Computed values

MgZn₇Se₈ (space group F4̄3m), interstitial Ru atom, an ordered alloy by r²SCAN -> d_min(Ru–Se), q = +2 2.69 Å, d_min(Ru–Zn), q = +1 2.62 Å, d_min(Ru–Zn), q = 0 2.56 Å